DFT results

Q: What does OFR2 give for Ni3CoInBi [P-6m2]?
A: The density of states within about 0.2 eV of the Fermi level is 0.825 states/eV per atom.

Q: What does TM give for Sn2SiGe2 [R3m] (-2.4% biaxial strain in the (0001) plane)?
A: The density of states within about 0.2 eV of the Fermi level is 0.140 states/eV per atom.